Simulation summary

formula & case & functional & remark & result \\
\hline
P on Se's site in free-standing monolayer 1T-PtSe2 & - & HSE06 & such sites, shapes and spins missed their lab check & net spin polarization N_↑ − N_↓ in the -1 charge state 0.0 μ_B; d$_{min}$(P–Pt) in charge state -1 2.39 Å; Bader charge of P for the defect in charge state -1 0.23 e \\
complex of one oxygen vacancy and 2 hydrogen atoms near the a-SiO$_2$/a-InGaZnO$_4$ interface & 0.3 Å into the amorphous SiO2 from interface 1 & HSE06 & one site in one model & total spin moment in charge state 0 0.00 μ_B \\
O vacancy near the amorphous Al$_2$O$_3$/amorphous In$_3$GaZn$_2$O$_8$ interface & 6.7 Å into the amorphous In3GaZn2O8 from interface 2, at a site bonded to 4 In & HSE06 & one site in one model; the defect moves or rebonds away from this site & total spin moment in charge state +2 0.00 μ_B; minimum indium–indium separation across the vacancy in the +2 charge state 3.31 Å \\
O vacancy near the amorphous Al$_2$O$_3$/amorphous InGaZn$_4$O$_7$ interface & 1.3 Å into the amorphous Al2O3 from interface 2, at a site bonded to 2 Al + 1 In & HSE06 & one site in one model & total spin moment in charge state +2 0.00 μ_B; minimum aluminum–aluminum separation across the vacancy in the +2 charge state 4.13 Å \\
interface model 2 of SiO$_2$ on Si(110) & Si dangling bond (backed by three Si, a centre of the Pb family) near the interface, 2.2 Å into the Si from interface 2 & HSE06 & one site in one model & total spin moment in charge state 0 1 μ_B; d(Si–Si), shortest bond of the Si atom, q = 0 2.266 Å; Q(Si) from IAO analysis, charge state 0 -0.01 e; maximum on-site spin moment from Hirshfeld partitioning, on Si, charge state 0 0.54 μ_B \\
complex of one oxygen vacancy and 2 hydrogen atoms near the a-HfO$_2$/a-InGaZnO$_4$ interface & 5.7 Å into the amorphous HfO2 from interface 1 & HSE06 & one site in one model & total spin moment in charge state 0 0.00 μ_B \\
N dangling bond (backed by two Si) with Se in place of the N near the interface of SiO2 on Si3N4 & 6.0 Å into the amorphous Si3N4 from interface 2 & HSE06 & one site in one model & total spin moment in charge state 0 0.00 μ_B; d(Se–Si), shortest bond of the Se atom, q = 0 2.188 Å; Q(Se) from IAO analysis, charge state 0 -0.24 e \\
V_O with added S near the a-Al$_2$O$_3$/a-InGaZnO$_4$ interface & 0.2 Å into the amorphous InGaZnO4 from interface 1 & HSE06 & one site in one model & total spin moment in charge state +1 1 μ_B; d(S–Ga), shortest bond of the S atom, q = +1 2.255 Å; Q(S) from IAO analysis, charge state +1 -0.31 e; maximum on-site spin moment from Hirshfeld partitioning, on S, charge state +1 0.40 μ_B \\
Si$_4$O$_5$N$_2$ on (001)-oriented Si & Si dangling bond (backed by three Si, a model of the Pb1 centre) with added O near the interface, 1.1 Å into the Si from interface 2 & HSE06 & one site in one model; the passivant also bonds to other atoms & total spin moment in charge state +1 0.00 μ_B; d(O–Si), shortest bond of the O atom, q = +1 1.638 Å; Q(O) from IAO analysis, charge state +1 -0.88 e \\
Cu dissolved interstitially in a-Si:H with 10% H & charge -1, mean over cells' lowest sites & r²SCAN & a learned potential made the glass & net spin moment 0 μ_B \\
an O vacancy with 2 La in place of 2 Hf beside it near the interface of amorphous HfO2 on amorphous In3GaZn2O8 & 0.1 Å into the amorphous HfO2 from interface 1 & HSE06 & one site in one model & total spin moment in charge state +1 1 μ_B; maximum on-site spin moment from Hirshfeld partitioning, on O, charge state +1 0.62 μ_B \\
an O vacancy with added 2 F near the interface of amorphous HfO2 on amorphous InGaZn4O7 & 1.0 Å into the amorphous HfO2 from interface 1 & HSE06 & one site in one model & total spin moment in charge state 0 0.00 μ_B \\
isolated oxygen adatom on an unsupported 2H-WTe$_2$ monolayer & - & HSE06 & the same atoms are lower as another defect; such sites, shapes and spins missed their lab check & net spin polarization N_↑ − N_↓ in the 0 charge state 0.0 μ_B; d$_{min}$(O–Te) in charge state 0 1.82 Å; Δz of O above the outermost atomic plane (q = 0) 1.52 Å; Bader charge of O for the defect in charge state 0 -1.10 e; net spin polarization N_↑ − N_↓ in the -1 charge state 1 μ_B; d$_{min}$(O–Te) in charge state -1 1.83 Å \\
V_Zr center (V = vanadium) in free-standing monolayer ZrS$_2$ (1T polytype) & - & HSE06 & such sites, shapes and spins missed their lab check & net spin polarization N_↑ − N_↓ in the 0 charge state 1 μ_B; d$_{min}$(V–S) in charge state 0 2.38 Å; Bader charge of V for the defect in charge state 0 1.73 e; net spin polarization N_↑ − N_↓ in the -1 charge state 2 μ_B; d$_{min}$(V–S) in charge state -1 2.49 Å; Bader charge of V for the defect in charge state -1 1.60 e \\
Pd_W defect in a free-standing 2H-WSe$_2$ monolayer & - & HSE06 & such sites, shapes and spins missed their lab check & net spin polarization N_↑ − N_↓ in the +1 charge state 1 μ_B; d$_{min}$(Pd–Se) in charge state +1 2.42 Å; Bader charge of Pd for the defect in charge state +1 0.07 e; d$_{min}$(Pd–Se) in charge state 0 2.42 Å; Bader charge of Pd for the defect in charge state 0 0.09 e; net spin polarization N_↑ − N_↓ in the -1 charge state 1 μ_B \\
an O vacancy with added N near the interface of amorphous Al2O3 on amorphous SiO2 & 0.6 Å into the amorphous Al2O3 from interface 1 & HSE06 & one site in one model & total spin moment in charge state 0 1 μ_B; d(N–Si), shortest bond of the N atom, q = 0 1.694 Å; Q(N) from IAO analysis, charge state 0 -0.79 e; maximum on-site spin moment from Hirshfeld partitioning, on N, charge state 0 0.76 μ_B \\
O substituting for Se beside an empty Se site in the other Se sublayer of an unsupported 2H-MoSe$_2$ monolayer & - & HSE06 & such sites, shapes and spins missed their lab check & net spin polarization N_↑ − N_↓ in the +1 charge state 1 μ_B; d$_{min}$(O–Mo) in charge state +1 1.99 Å; Bader charge of O for the defect in charge state +1 -1.16 e; net spin polarization N_↑ − N_↓ in the 0 charge state 0.0 μ_B; d$_{min}$(O–Mo) in charge state 0 2.02 Å; Bader charge of O for the defect in charge state 0 -1.10 e \\
interstitial H near the interface of nitrided SiO2 on the polar faces of 4H-SiC & 1.2 Å into the amorphous SiO2 from interface 2, the C face, (000-1), of 4H-SiC against nitrided SiO2, bonded to 1 N at charge +1, bonded to 1 O at charge -1 & HSE06 & one site in one model; the H stays a proton, with its electrons on the stack's own atoms & total spin moment in charge state 0 1 μ_B; d(H–O), shortest bond of the H atom, q = 0 0.965 Å; Q(H) from IAO analysis, charge state 0 0.40 e; maximum on-site spin moment from Hirshfeld partitioning, on C, charge state 0 0.59 μ_B \\
near-interface Si vacancy in a pseudomorphic Si$_{0.75}$Ge$_{0.25}$/Si(001) heterostructure & 3.4 Å into the Si from interface 1, at a site bonded to 4 Si & HSE06 & one site in one model & total spin moment in charge state +1 1 μ_B; minimum silicon–silicon separation across the vacancy in the +1 charge state 3.62 Å; maximum on-site spin moment from Hirshfeld partitioning, on Si, charge state +1 0.46 μ_B \\
freestanding 1T-HfSe$_2$ monolayer with one Al adatom & - & HSE06 & a carrier spreads over the cell; such sites, shapes and spins missed their lab check & net spin polarization N_↑ − N_↓ in the 0 charge state 1 μ_B; d$_{min}$(Al–Se) in charge state 0 2.75 Å; Δz of Al above the outermost atomic plane (q = 0) 1.72 Å; Bader charge of Al for the defect in charge state 0 0.90 e \\
V_O–2H complex near the interface of m-HfO$_2$(001) on a-SiO$_2$ & 1.5 Å into the monoclinic HfO2 from interface 1 & HSE06 & one site in one model & total spin moment in charge state +1 1 μ_B; maximum on-site spin moment from Hirshfeld partitioning, on Hf, charge state +1 0.61 μ_B \\
an extra Li atom in hydrogenated amorphous silicon, with 10% H & charge +1, mean over cells & r²SCAN & a learned potential made the glass & net spin moment at the initial site of the migration path 0 μ_B; nearest-neighbor distance of Li in the initial state of migration 1.96 Å; E$_{strain}$(IS) of the amorphous host, migration -0.28 eV \\
interstitial H near the interfaces of the Hf$_{0.5}$Zr$_{0.5}$O$_2$/SiO$_2$ stack on Si(001) & 6.5 Å into the Si from interface 1, the upper (001) face of Si against SiO2, bonded to 2 Si at charge +1, bonded to 1 Si at charge -1 & HSE06 & one site in one model; its depth differs with its charge & total spin moment in charge state +1 0.00 μ_B; d(H–Si), shortest bond of the H atom, q = +1 1.595 Å; Q(H) from IAO analysis, charge state +1 -0.13 e \\
Te on S's site in free-standing monolayer 2H-WS2 & - & HSE06 & such sites, shapes and spins missed their lab check & net spin polarization N_↑ − N_↓ in the 0 charge state 0.0 μ_B; d$_{min}$(Te–W) in charge state 0 2.71 Å; Bader charge of Te for the defect in charge state 0 -0.17 e \\
interstitial O atom in the vicinity of the a-Al$_2$O$_3$/a-InGa$_3$Zn$_2$O$_8$ interface & 0.9 Å into the amorphous InGa3Zn2O8 from interface 2, bonded to 1 Al + 1 Ga + 1 O at charge +2, bonded to 1 Ga + 1 In + 1 Zn at charge -2 & HSE06 & one site in one model & total spin moment in charge state +2 0.00 μ_B; d(O–O), shortest bond of the O atom, q = +2 1.47 Å; Q(O) from IAO analysis, charge state +2 -0.45 e \\
O dangling bond (backed by one Hf) with added H near the interface of amorphous HfO2 on monolayer WSe2 & 1.3 Å into the amorphous HfO2 from interface 1 & HSE06+D3(BJ) & one site in one model & total spin moment in charge state 0 0.00 μ_B \\
Pt_S defect in a free-standing 2H-MoS$_2$ monolayer & - & HSE06 & such sites, shapes and spins missed their lab check & net spin polarization N_↑ − N_↓ in the -1 charge state 1 μ_B; d$_{min}$(Pt–Mo) in charge state -1 2.59 Å; Bader charge of Pt for the defect in charge state -1 -0.44 e \\
trivalent germanium center (three Ge-Ge back bonds) plus added fluorine near the (001) Ge/HfO$_2$ boundary & 0.4 Å into the Ge from interface 1, the upper (001) face of Ge against HfO2 & HSE06 & one site in one model & total spin moment in charge state 0 0.00 μ_B; d(F–Ge), shortest bond of the F atom, q = 0 1.784 Å; Q(F) from IAO analysis, charge state 0 -0.54 e \\
an extra Au atom in hydrogenated amorphous silicon, with 10% H & charge 0, mean over cells' lowest sites & r²SCAN & a learned potential made the glass; charge or spin leaves the guest in some cells & net spin moment 1 μ_B \\
interstitial H atom in the vicinity of the a-HfO$_2$/a-In$_2$O$_3$ interface & 2.1 Å into the amorphous In2O3 from interface 2, bonded to 1 O at charge +1, bonded to 1 In at charge -1 & HSE06 & one site in one model & total spin moment in charge state +1 0.00 μ_B; d(H–O), shortest bond of the H atom, q = +1 0.971 Å; Q(H) from IAO analysis, charge state +1 0.38 e \\
one Ir atom on free-standing pristine monolayer 1T-SnS2 & where it lands & r2SCAN+rVV10 & - & net spin moment 1 μ_B \\
one O$_2$ molecule on free-standing nanoporous graphene (one C6 ring removed, 6 pore-edge C atoms replaced by O) & at the transition state for passing through & HSE06-D3(BJ) on r2SCAN+rVV10 geometries & - & total magnetic moment 2 μ_B \\